Relaxed structures from a DFT study of the reaction Zn-O + NH3 → Zn-NH2 + H-O of one molecule with one Zn-O bond in amorphous Zn2SiO4

They can include metastable forms, forms that only their symmetry keeps from distorting, and reference structures, such as a clean host or a free molecule. Many lattices were held, and may come from another functional. Learned potentials proposed many of the starting structures, and made any amorphous part.

A cell of the film with the gas or its products, at a minimum along the reaction's path (3 H, 1 N, 64 O, 16 Si and 32 Zn atoms), relaxed in r2SCAN+rVV10:
116
Lattice="10.7586 0.0829 0.1027 0.0851 10.853 0.1202 0.1073 0.1251 11.2043" pbc="T T T"
O 0.297 7.664 0.308
O 5.225 7.641 0.531
Zn 3.313 7.067 0.634
Zn 0.551 4.207 0.712
Zn 6.814 6.519 0.756
Zn 5.269 0.928 0.945
O 8.058 3.356 0.928
Zn 2.357 1.805 0.951
O 7.273 0.564 1.163
O 4.239 4.811 1.155
Si 8.264 10.039 1.236
O 1.904 5.815 1.405
Zn 6.04 3.817 1.575
Si 2.989 9.697 1.586
O 1.902 10.881 1.725
O 7.464 8.804 1.915
O 4.498 10.206 1.915
O 2.111 3.343 2.155
Si 2.978 4.774 2.181
Zn 0.838 7.342 2.197
Zn 5.575 8.647 2.219
Si 8.907 3.319 2.317
O 5.098 2.295 2.369
O 10.063 4.473 2.369
O 6.581 5.545 2.404
O 9.444 10.216 2.352
O 2.596 8.363 2.474
Zn 0.217 0.184 2.61
O 9.911 1.976 2.655
Zn 8.017 1.003 3.13
Zn 0.555 3.114 3.368
O 7.774 2.998 3.465
Zn 8.692 8.633 3.599
O 3.223 5.271 3.675
Si 6.396 6.327 3.827
O 5.232 7.514 3.764
O 10.585 8.07 3.796
O 3.458 1.043 3.941
Si 4.919 1.721 3.86
O 6.154 0.6 4.076
O 7.818 7.048 4.191
Zn 3.321 7.731 4.245
O 1.015 0.397 4.408
Si 2.543 0.184 4.996
O 8.424 10.516 4.963
O 5.116 2.741 5.084
O 0.568 3.767 5.119
O 6.092 5.351 5.093
Zn 2.068 5.05 5.24
O 1.76 7.011 5.19
O 3.217 9.515 5.201
Zn 6.993 3.451 5.322
Si 0.307 7.745 5.251
Si 6.938 0.26 5.523
Zn 10.17 0.188 5.677
H 6.485 7.994 5.847
O 8.711 4.21 5.921
Zn 8.226 6.154 6.042
O 0.229 9.163 6.073
O 10.082 6.827 6.167
Si 10.142 3.534 6.314
O 7.233 1.581 6.412
O 2.805 0.831 6.473
O 9.973 1.92 6.527
Zn 4.689 5.451 6.495
O 6.048 10.191 6.537
Zn 3.926 2.5 6.62
O 3.149 4.251 6.615
N 6.943 7.645 6.69
Zn 4.252 9.236 6.829
H 7.372 8.477 7.101
O 3.921 7.271 7.173
H 6.189 7.381 7.329
O 10.647 4.207 7.734
O 5.827 4.571 7.75
Zn 8.568 1.684 7.931
Zn 10.638 6.173 7.883
Zn 5.724 0.36 8.133
Zn 10.793 9.129 8.11
O 8.24 5.801 8.247
Zn 2.127 4.024 8.306
O 1.769 5.956 8.27
O 9.187 10.204 8.255
O 4.6 1.917 8.423
Si 2.794 7.191 8.389
Zn 2.707 0.418 8.482
O 1.894 8.56 8.542
O 1.643 2.183 8.662
Si 7.031 4.79 8.748
O 4.313 9.977 8.673
O 7.842 3.409 9.042
O 10.079 7.58 9.209
O 7.249 0.682 9.345
Zn 7.875 7.274 9.4
O 7.011 8.948 9.398
Zn 9.673 4.012 9.464
Si 8.156 10.117 9.496
O 9.778 1.991 9.612
Si 0.603 1.636 9.788
O 3.508 3.85 9.827
O 3.689 6.996 9.77
O 1.078 10.901 9.814
Si 4.421 2.511 9.941
O 6.492 5.575 10.123
Zn 4.866 8.788 10.097
Zn 4.595 5.317 10.335
Zn 1.343 9.136 10.429
O 10.596 5.365 10.547
Zn 7.712 2.208 10.7
Si 10.151 6.942 10.735
O 5.775 2.774 10.839
O 3.748 1.318 10.863
O 8.933 9.967 10.934
O 0.858 2.466 11.188
O 8.636 7.003 11.253
O 3.074 9.185 11.284

A cell of the film with the gas or its products, at a minimum along the reaction's path (3 H, 1 N, 64 O, 16 Si and 32 Zn atoms), relaxed in r2SCAN+rVV10:
116
Lattice="10.7586 0.0829 0.1027 0.0851 10.853 0.1202 0.1073 0.1251 11.2043" pbc="T T T"
O 0.184 7.649 0.222
O 8.705 3.25 0.35
Zn 0.718 4.31 0.533
Zn 3.269 7.131 0.604
O 5.167 7.681 0.608
Zn 6.927 6.927 0.919
Zn 5.174 1.061 0.974
Zn 2.303 1.834 0.952
O 7.137 0.57 1.181
O 4.3 4.826 1.216
Si 8.196 10.095 1.349
O 1.944 5.859 1.382
O 1.715 0.075 1.578
Si 2.897 9.746 1.575
Si 9.055 3.408 1.904
O 4.397 10.288 1.917
O 7.429 8.795 1.982
O 2.106 3.391 2.126
Zn 5.932 4.082 2.13
Zn 0.745 7.367 2.114
O 10.153 4.589 2.16
Si 2.989 4.804 2.183
Zn 5.476 8.764 2.276
O 5.025 2.357 2.479
O 6.589 5.887 2.539
O 2.483 8.425 2.471
O 9.283 10.379 2.535
Zn 0.142 0.3 2.607
O 9.863 2.108 2.668
O 7.646 3.286 2.733
Zn 7.869 1.324 2.948
Zn 0.491 3.312 3.3
O 3.245 5.257 3.684
O 10.485 8.011 3.757
Zn 8.636 8.778 3.825
Si 4.915 1.708 3.943
O 5.159 7.71 3.877
O 3.511 0.935 4.017
Si 6.312 6.542 4.004
O 6.305 0.726 4.079
Zn 3.24 7.755 4.216
O 1.001 0.326 4.38
O 7.695 7.245 4.563
Si 2.498 0.127 5.021
O 0.587 3.702 5.112
O 6.001 5.438 5.141
O 1.727 6.956 5.098
O 5.081 2.688 5.199
Zn 2.057 5.024 5.248
Si 0.264 7.647 5.192
O 8.398 10.322 5.169
O 3.106 9.449 5.259
Si 6.956 0.217 5.556
O 8.706 3.907 5.669
Zn 10.259 10.915 5.749
Zn 8.381 5.831 5.808
Zn 6.796 3.385 5.903
O 10.11 6.653 6.077
O 0.154 9.033 6.06
Si 10.152 3.373 6.277
H 7.114 7.685 6.349
O 2.721 0.774 6.5
O 7.273 1.471 6.539
O 10.043 1.763 6.486
O 5.875 10.28 6.454
O 3.112 4.244 6.641
Zn 4.633 5.443 6.551
Zn 3.756 2.451 6.665
Zn 4.172 9.205 6.843
O 3.864 7.222 7.214
N 6.77 7.877 7.297
H 6.624 8.887 7.298
H 5.833 7.462 7.366
O 5.918 4.267 7.471
O 10.546 4.076 7.704
O 8.207 5.671 7.844
Zn 10.5 6.018 7.873
Zn 8.718 1.469 7.96
Zn 5.741 0.406 8.137
Zn 10.714 9.03 8.087
O 1.68 5.955 8.236
Zn 2.081 4.065 8.343
O 4.553 1.904 8.434
Si 2.73 7.159 8.431
O 9.143 10.135 8.406
Zn 2.749 0.357 8.517
Si 7.064 4.697 8.516
O 1.732 2.202 8.629
O 1.839 8.541 8.552
O 4.363 9.939 8.674
O 7.863 3.354 8.941
Zn 7.718 7.259 9.032
O 9.917 7.516 9.099
O 7.222 0.652 9.415
O 9.871 1.878 9.491
Si 0.675 1.639 9.727
Zn 9.631 3.863 9.666
O 6.437 5.636 9.703
Si 8.135 10.092 9.679
O 3.529 3.929 9.82
O 3.632 6.968 9.806
O 6.997 8.943 9.785
O 1.198 10.92 9.828
Si 4.379 2.549 9.934
Zn 4.923 8.799 10.131
Zn 4.704 5.331 10.425
O 10.657 5.39 10.401
Zn 1.285 9.133 10.414
Zn 7.567 2.229 10.62
Si 10.053 6.903 10.63
O 5.73 2.81 10.824
O 3.701 1.372 10.874
O 0.883 2.527 11.106
O 8.547 6.814 11.119
O 8.98 10.038 11.094
O 3.019 9.216 11.282

A cell of the film with the gas or its products, at a minimum along the reaction's path (3 H, 1 N, 64 O, 16 Si and 32 Zn atoms), relaxed in r2SCAN+rVV10:
116
Lattice="10.7586 0.0829 0.1027 0.0851 10.853 0.1202 0.1073 0.1251 11.2043" pbc="T T T"
O 0.263 7.762 0.296
O 5.211 7.738 0.453
O 8.627 3.304 0.612
Zn 6.798 6.63 0.614
Zn 3.27 7.227 0.633
Zn 0.615 4.319 0.693
Zn 2.411 1.925 0.928
Zn 5.291 0.99 0.991
O 7.285 0.621 1.18
O 4.223 4.93 1.226
Si 8.299 10.104 1.264
O 1.896 5.938 1.407
O 1.86 0.169 1.597
Si 2.995 9.805 1.575
Zn 5.922 3.918 1.764
O 4.511 10.272 1.926
O 7.497 8.885 1.971
O 2.117 3.442 2.159
Si 9.049 3.37 2.163
Si 2.937 4.897 2.217
O 6.668 5.65 2.248
Zn 0.775 7.436 2.196
Zn 5.595 8.711 2.168
O 9.501 10.341 2.323
O 5.073 2.323 2.446
O 10.144 4.563 2.375
O 2.545 8.474 2.44
Zn 0.266 0.292 2.611
O 9.954 2.073 2.803
Zn 8.076 1.078 3.118
O 7.695 3.131 3.093
Zn 0.597 3.278 3.435
O 5.154 7.5 3.601
O 3.136 5.371 3.717
Si 6.355 6.365 3.702
Zn 8.626 8.692 3.681
O 10.509 8.105 3.804
Si 4.988 1.689 3.924
O 3.527 1.026 4
O 6.273 0.624 4.065
O 7.725 7.085 4.217
Zn 3.274 7.75 4.209
O 1.056 0.425 4.415
O 5.926 5.213 4.748
O 8.501 10.478 4.9
Si 2.567 0.174 5.011
Zn 7.006 3.611 5.019
O 5.241 2.651 5.188
O 0.606 3.829 5.218
O 1.694 7.051 5.174
O 3.183 9.504 5.213
Si 0.243 7.764 5.254
Zn 2.117 5.14 5.381
Zn 10.196 0.204 5.623
Si 7.049 10.867 5.616
O 8.672 4.213 5.818
Zn 8.154 6.223 6.048
H 6.374 7.848 6.099
O 0.19 9.184 6.077
O 10.012 6.853 6.178
O 6.105 9.738 6.183
Si 10.099 3.558 6.324
O 9.893 1.935 6.43
O 2.828 0.866 6.48
Zn 4.924 5.736 6.481
Zn 3.803 2.563 6.555
O 7.143 1.145 6.658
O 3.346 4.409 6.681
N 6.47 7.036 6.714
Zn 4.362 9.165 6.77
O 3.732 7.361 7.156
H 6.398 7.48 7.632
O 6.01 4.404 7.663
O 10.535 4.173 7.778
H 5.597 3.514 7.879
Zn 10.55 6.116 7.887
Zn 5.808 0.541 8.045
Zn 8.682 1.58 7.963
Zn 10.764 9.168 8.098
Zn 2.23 4.143 8.346
O 8.323 5.772 8.278
O 1.692 6.012 8.286
O 9.201 10.287 8.334
Zn 2.716 0.361 8.44
O 4.832 2.217 8.447
Si 2.7 7.27 8.403
O 1.795 2.278 8.605
O 1.847 8.665 8.597
O 4.447 10.133 8.569
Si 7.149 4.781 8.798
O 7.869 3.376 9.101
Zn 7.965 7.378 9.219
O 10.075 7.632 9.168
O 7.009 8.978 9.38
O 7.218 0.704 9.476
O 9.912 1.985 9.515
Si 8.133 10.155 9.544
O 1.141 0.159 9.691
Si 0.73 1.74 9.719
Zn 9.688 3.958 9.702
O 3.628 7.091 9.771
O 3.568 3.967 9.892
Si 4.507 2.645 10.011
O 6.442 5.619 10.019
Zn 4.882 8.893 10.014
Zn 4.571 5.484 10.439
O 10.648 5.461 10.54
Zn 1.31 9.244 10.464
Si 10.149 7.016 10.705
O 3.832 1.407 10.849
Zn 7.68 2.198 10.761
O 5.815 2.934 10.991
O 8.932 9.97 10.962
O 0.954 2.599 11.109
O 8.621 7.051 11.159
O 3.087 9.321 11.258

A cell of the film after the reaction (3 H, 1 N, 64 O, 16 Si and 32 Zn atoms), relaxed in r2SCAN+rVV10:
116
Lattice="10.7586 0.0829 0.1027 0.0851 10.853 0.1202 0.1073 0.1251 11.2043" pbc="T T T"
O 0.237 7.758 0.329
O 5.201 7.693 0.478
O 8.616 3.282 0.634
Zn 6.785 6.576 0.643
Zn 3.257 7.186 0.644
Zn 0.6 4.3 0.727
Zn 2.406 1.905 0.93
Zn 5.268 0.943 0.954
O 7.248 0.611 1.115
O 4.215 4.89 1.217
Si 8.273 10.103 1.219
O 1.895 5.926 1.442
O 1.851 0.145 1.589
Si 2.985 9.775 1.597
Zn 5.917 3.857 1.77
O 7.488 8.882 1.94
O 4.511 10.227 1.922
Si 9.039 3.344 2.188
O 2.101 3.431 2.164
Si 2.945 4.872 2.229
Zn 0.783 7.428 2.222
Zn 5.592 8.662 2.187
O 6.657 5.577 2.265
O 9.456 10.374 2.302
O 5.028 2.275 2.399
O 10.116 4.559 2.397
O 2.545 8.463 2.49
Zn 0.26 0.278 2.615
O 9.987 2.07 2.814
Zn 8.063 1.052 3.086
O 7.689 3.063 3.115
Zn 0.582 3.296 3.459
O 5.196 7.446 3.641
O 3.186 5.338 3.726
Si 6.399 6.297 3.724
Zn 8.626 8.703 3.657
O 10.511 8.14 3.81
Si 4.928 1.662 3.886
O 3.48 0.973 3.954
O 6.216 0.592 4.051
O 7.775 7.061 4.157
Zn 3.307 7.727 4.227
O 1.055 0.319 4.415
O 6.058 5.178 4.841
O 8.474 10.502 4.921
Si 2.571 0.121 5.01
O 5.131 2.652 5.127
O 1.699 7.048 5.148
Zn 7.038 3.45 5.192
O 0.666 3.841 5.241
O 3.281 9.479 5.241
Si 0.251 7.771 5.254
Zn 2.165 5.153 5.397
Si 7.001 0.238 5.506
Zn 10.199 0.202 5.66
O 8.743 4.217 5.836
H 6.378 7.884 5.886
Zn 8.154 6.216 6.012
O 0.215 9.178 6.095
O 10.017 6.861 6.173
O 7.312 1.578 6.369
Si 10.162 3.568 6.35
O 2.812 0.84 6.469
O 10.027 1.94 6.487
Zn 3.756 2.56 6.533
Zn 4.968 5.786 6.506
O 6.132 10.171 6.538
N 6.485 7.193 6.632
O 3.364 4.418 6.712
Zn 4.407 9.157 6.828
O 3.739 7.348 7.178
H 6.523 7.778 7.47
O 6.008 4.422 7.66
O 10.57 4.194 7.815
Zn 8.67 1.673 7.925
H 5.577 3.537 7.86
Zn 10.533 6.139 7.889
Zn 5.731 0.479 8.059
Zn 10.756 9.151 8.108
O 8.268 5.833 8.223
Zn 2.195 4.126 8.337
O 1.678 6.007 8.288
O 9.191 10.283 8.262
Zn 2.657 0.322 8.422
O 4.837 2.188 8.413
Si 2.693 7.254 8.42
O 1.781 2.245 8.609
O 1.833 8.643 8.615
O 4.359 10.073 8.64
Si 7.147 4.81 8.791
O 7.896 3.424 9.1
O 10.056 7.628 9.195
O 7.236 0.742 9.339
Zn 7.931 7.386 9.264
O 6.992 9.002 9.368
O 9.891 1.984 9.527
Si 8.132 10.174 9.478
O 1.098 0.134 9.701
Si 0.711 1.721 9.726
Zn 9.709 3.957 9.731
O 3.613 7.056 9.789
O 3.566 3.938 9.859
Si 4.501 2.617 9.98
O 6.436 5.626 10.022
Zn 4.852 8.857 10.06
Zn 4.563 5.444 10.44
Zn 1.294 9.224 10.479
O 10.642 5.459 10.576
Zn 7.68 2.2 10.733
Si 10.133 7.01 10.732
O 3.824 1.387 10.833
O 5.814 2.915 10.948
O 8.913 10 10.912
O 0.949 2.587 11.111
O 8.599 7.042 11.177
O 3.06 9.268 11.291

A cell of the film with the gas or its products, at a minimum along the reaction's path (3 H, 1 N, 64 O, 16 Si and 32 Zn atoms), relaxed in r2SCAN+rVV10:
116
Lattice="10.739 0.0169 0.0039 0.0152 11.0686 -0.0798 0.0043 -0.0804 10.8331" pbc="T T T"
Si 3.04 6.983 0.046
O 10.094 9.065 0.048
O 3.756 0.083 0.079
Si 3.343 3.867 0.126
Zn 6.204 8.158 0.11
O 1.029 0.715 0.16
O 8.259 7.13 0.285
O 3.592 5.464 0.36
Si 7.425 0.068 0.686
O 9.483 2.927 0.702
O 6.471 1.384 0.828
Zn 0.726 2.666 0.969
O 10.649 6.639 1.046
Si 9.567 7.854 0.998
Zn 10.491 10.698 0.986
Zn 3.477 9.397 1.139
O 6.624 9.808 1.088
O 5.826 6.813 1.404
O 3.661 3.055 1.536
Zn 7.514 5.704 1.506
O 2.573 7.638 1.477
Zn 4.414 1.149 1.587
O 6.551 4.022 1.635
O 8.711 0.287 1.711
Zn 8.031 2.74 1.993
O 0.899 4.408 2.1
Si 10.6 5.651 2.357
O 2.889 10.768 2.409
O 9.305 8.393 2.512
Zn 4.848 4.21 2.586
O 9.061 5.215 2.614
O 1.138 1.763 2.803
Si 5.309 7.141 2.895
O 0.352 10.349 2.935
O 4.665 8.674 2.974
Zn 6.314 9.796 3.002
O 5.379 0.477 3.244
Zn 2.465 6.683 3.239
Si 1.594 0.31 3.323
O 4.263 5.95 3.34
Zn 8.959 10.875 3.51
O 0.561 6.524 3.569
Zn 1.326 3.437 3.676
O 7.67 1.934 3.763
O 6.627 7.181 3.799
Zn 0.359 8.519 3.772
H 7.966 4.816 3.971
O 5.132 2.89 4.128
Zn 3.508 9.809 4.126
Si 6.114 1.583 4.18
H 6.411 4.198 4.154
Zn 8.428 7.93 4.183
O 7.568 9.751 4.418
N 7.188 4.638 4.631
O 2.304 8.274 4.607
O 2.223 0.199 4.836
O 10.604 3.56 5.103
O 9.716 0.585 5.206
O 2.356 4.058 5.212
Zn 9.044 2.325 5.364
H 7.475 3.964 5.36
O 10.116 9.114 5.433
Zn 6.801 6.29 5.545
O 8.878 6.639 5.576
O 6.23 0.973 5.698
Zn 4.079 3.334 5.681
Si 1.049 3.871 6.225
Si 2.575 8.014 6.228
O 3.514 6.678 6.278
Zn 6.874 9.721 6.287
Si 9.925 10.504 6.264
Zn 9.349 4.965 6.352
Zn 10.22 7.476 6.642
O 6.385 7.834 6.613
O 8.321 3.419 6.722
O 5.203 4.628 6.727
Zn 2.343 0.125 6.804
O 3.355 9.361 6.757
O 4.018 1.691 6.855
O 0.445 5.135 7.062
O 1.281 7.828 7.128
Si 5.466 1.005 7.172
O 1.374 2.63 7.191
O 8.561 10.433 7.233
O 0.419 10.845 7.244
Si 4.085 5.636 7.396
O 5.504 10.538 7.611
Zn 6.845 3.914 7.88
O 2.96 4.711 8.059
O 7.424 5.907 8.141
Si 6.409 7.177 8.101
O 6.366 1.929 8.153
Zn 0.459 1.434 8.391
Zn 3.146 2.742 8.4
O 4.91 6.597 8.438
Zn 8.026 0.993 8.481
O 9.74 7.784 8.529
Zn 4.081 9.284 8.663
O 2.4 0.933 8.785
O 9.558 2.058 9.032
Zn 1.188 5.054 9.029
Zn 0.827 8.269 9.104
O 6.768 8.36 9.133
Zn 8.625 9.225 9.116
Zn 8.932 6.215 9.383
O 2.149 9.598 9.55
O 10.062 4.664 9.602
O 7.646 3.726 9.783
O 1.883 6.743 9.769
O 4.438 3.21 9.888
O 8.014 10.859 9.941
Si 9.208 3.337 9.994
Si 2.313 0.051 10.15
O 1.866 3.458 10.365
O 4.163 8.105 10.425
Zn 6.145 2.988 10.707

A cell of the film with the gas or its products, at a minimum along the reaction's path (3 H, 1 N, 64 O, 16 Si and 32 Zn atoms), relaxed in r2SCAN+rVV10:
116
Lattice="10.739 0.0169 0.0039 0.0152 11.0686 -0.0798 0.0043 -0.0804 10.8331" pbc="T T T"
O 3.737 11.06 0.044
O 1.026 0.689 0.106
Si 3.349 3.814 0.103
Zn 6.156 8.19 0.128
O 10.175 8.997 0.073
Si 2.959 6.913 0.151
O 8.245 7.137 0.286
O 3.553 5.41 0.423
O 9.559 2.901 0.65
Si 7.421 0.073 0.677
O 6.401 1.33 0.747
Zn 0.778 2.6 0.941
O 10.611 6.55 1.046
Si 9.579 7.808 1.003
Zn 10.489 10.683 0.962
O 6.628 9.805 1.095
Zn 3.418 9.352 1.198
O 5.789 6.845 1.426
Zn 4.457 1.119 1.547
O 3.662 3.003 1.508
Zn 7.471 5.753 1.464
O 6.565 4.06 1.591
O 2.499 7.584 1.57
O 8.722 0.249 1.682
Zn 8.264 3.112 2.083
O 0.926 4.349 2.092
Si 10.606 5.566 2.353
Zn 4.833 4.251 2.492
O 9.323 8.322 2.519
O 2.905 10.729 2.465
O 9.06 5.053 2.565
O 1.153 1.718 2.797
Si 5.299 7.151 2.931
O 0.345 10.33 2.933
O 4.656 8.681 3.032
Zn 6.284 9.847 2.998
O 5.444 0.551 3.235
Si 1.594 0.271 3.347
Zn 2.435 6.616 3.34
O 4.258 5.953 3.361
Zn 8.965 10.961 3.485
O 0.515 6.445 3.582
O 7.764 2.049 3.652
Zn 1.364 3.38 3.669
Zn 0.318 8.484 3.747
O 6.635 7.177 3.808
O 5.161 2.984 4.016
H 7.974 4.851 4.008
Si 6.2 1.719 4.072
H 6.403 4.271 4.126
Zn 8.407 7.972 4.194
Zn 3.477 9.767 4.178
O 7.588 9.795 4.372
N 7.183 4.663 4.641
O 2.216 8.267 4.633
O 2.209 0.162 4.872
O 10.638 3.513 5.102
O 9.715 0.602 5.21
O 2.385 4.032 5.187
Zn 9.014 2.33 5.399
H 7.452 3.976 5.363
O 10.116 9.12 5.43
O 6.404 1.296 5.627
Zn 4.147 3.377 5.606
Zn 6.806 6.291 5.572
O 8.879 6.649 5.564
Si 1.094 3.825 6.216
O 3.395 6.62 6.205
Si 2.482 7.976 6.242
Zn 6.913 9.741 6.209
Zn 9.44 4.977 6.271
Si 9.957 10.517 6.26
O 6.438 7.853 6.601
O 8.349 3.5 6.719
O 5.21 4.705 6.702
Zn 10.159 7.526 6.671
Zn 2.424 0.103 6.835
O 4.091 1.759 6.782
O 3.331 9.263 6.828
Si 5.572 1.105 7.041
O 0.504 5.099 7.039
O 1.441 2.6 7.193
O 1.226 7.797 7.198
O 8.601 10.434 7.234
O 0.465 10.842 7.222
Si 4.04 5.654 7.347
O 5.603 10.617 7.296
Zn 6.87 3.939 7.894
O 6.4 1.966 8.147
O 2.989 4.708 8.082
Si 6.339 7.243 8.096
O 7.273 5.927 8.242
O 4.769 6.769 8.337
Zn 0.512 1.408 8.393
Zn 3.225 2.715 8.363
Zn 8.035 0.989 8.481
O 9.636 7.766 8.543
Zn 3.751 8.815 8.719
O 2.483 0.876 8.768
O 9.593 2.059 8.976
Zn 1.2 5.027 9.006
Zn 8.531 9.233 9.047
O 6.67 8.412 9.147
Zn 0.691 8.219 9.226
Zn 8.858 6.168 9.376
O 10.071 4.677 9.56
O 2.064 9.543 9.572
O 7.693 3.727 9.787
O 1.842 6.713 9.826
O 4.475 3.218 9.874
O 8.042 10.852 9.938
Si 9.255 3.325 9.955
Si 2.328 -0.003 10.134
O 1.881 3.41 10.324
O 4.087 8.013 10.524
Zn 6.198 2.954 10.698

A cell of the film after the reaction (3 H, 1 N, 64 O, 16 Si and 32 Zn atoms), relaxed in r2SCAN+rVV10:
116
Lattice="10.739 0.0169 0.0039 0.0152 11.0686 -0.0798 0.0043 -0.0804 10.8331" pbc="T T T"
Si 3.088 6.987 -0.008
Zn 6.19 8.137 0.032
O 9.854 9.123 0.028
Si 3.37 3.887 0.144
O 0.995 0.867 0.269
O 3.643 5.484 0.307
O 8.221 7.04 0.357
Si 7.369 0.086 0.563
O 6.399 1.386 0.836
O 9.458 3.158 0.906
Zn 3.088 9.465 0.861
Zn 10.445 10.737 0.892
Zn 0.714 2.736 0.998
O 10.644 6.739 1.038
Si 9.477 7.899 1.016
O 6.602 9.808 0.986
O 5.715 6.884 1.359
O 2.697 7.647 1.45
O 8.654 0.344 1.603
Zn 4.341 1.136 1.554
O 3.726 3.092 1.553
O 6.621 4.037 1.729
Zn 7.465 5.757 1.675
Zn 7.942 2.546 1.962
O 0.987 4.503 2.117
O 2.825 10.741 2.334
Si 0.062 5.793 2.354
O 9.269 8.435 2.53
Zn 4.932 4.149 2.719
O 1.17 1.819 2.829
O 9.258 5.435 2.882
Si 5.379 7.086 2.918
Zn 6.306 9.802 2.878
O 0.31 10.401 2.895
Si 1.573 0.335 3.296
O 5.222 0.39 3.279
Zn 2.636 6.823 3.305
O 4.835 8.576 3.296
O 4.334 5.911 3.4
Zn 8.906 10.89 3.431
O 0.732 6.687 3.544
O 6.843 6.837 3.587
O 7.541 1.761 3.72
Zn 1.244 3.473 3.721
H 9.176 5.737 3.848
Zn 0.402 8.629 3.818
H 7.574 4.322 3.985
Zn 3.594 9.895 4.019
Si 5.998 1.486 4.205
O 5.072 2.825 4.203
Zn 8.424 8.024 4.252
O 7.495 9.745 4.362
O 2.379 8.384 4.66
O 2.238 0.201 4.793
N 7.457 4.292 4.999
O 9.631 0.596 5.137
O 10.516 3.535 5.127
H 6.627 3.731 5.164
Zn 8.816 2.356 5.31
O 2.26 4.104 5.267
O 9.021 6.5 5.34
Zn 6.927 6.118 5.417
O 10.054 9.085 5.424
O 6.152 0.914 5.731
Zn 3.942 3.265 5.716
Si 9.866 10.518 6.194
Si 0.926 3.922 6.254
Zn 9.076 4.716 6.342
O 3.535 6.701 6.308
Si 2.602 8.045 6.269
Zn 6.869 9.707 6.253
O 6.513 7.716 6.488
Zn 10.252 7.266 6.603
O 5.151 4.527 6.713
Zn 2.314 0.092 6.788
O 3.928 1.602 6.893
O 3.32 9.361 6.932
O 8.486 2.929 7.13
O 0.252 5.171 7.067
O 1.263 7.83 7.102
Si 5.405 0.96 7.216
O 8.527 10.458 7.187
O 0.37 10.884 7.156
O 1.302 2.734 7.269
Si 4.093 5.594 7.378
O 5.536 10.476 7.606
Zn 6.852 3.804 7.879
O 7.544 5.795 8.017
Si 6.512 7.066 7.986
O 2.927 4.735 8.064
O 6.236 1.902 8.216
Zn 0.317 1.475 8.294
Zn 8.112 1.225 8.359
Zn 3.065 2.723 8.448
O 5.023 6.505 8.382
O 9.72 7.773 8.48
Zn 4.352 9.213 8.616
O 2.24 0.89 8.755
Zn 1.169 5.05 9.038
Zn 0.822 8.263 9.04
O 6.819 8.252 9.045
Zn 8.618 9.295 9.014
O 9.651 1.965 9.416
Zn 8.957 6.224 9.401
O 10.067 4.671 9.666
O 7.653 3.696 9.828
O 1.873 6.753 9.774
O 7.88 10.927 9.796
O 4.424 3.205 9.882
O 1.834 9.627 9.953
Si 9.218 3.364 10.135
Si 2.179 0.133 10.177
O 4.144 8.14 10.275
O 1.885 3.489 10.398
Zn 6.121 3.027 10.732
O 3.688 0.089 10.821
